First-principles data

## FeB-type hafnium monoboride
r²SCAN+rVV10 results
energy of formation: -0.81 eV per atom
observed: HfB (phase not stated): formation enthalpy = -47 kcal/mol (298 K)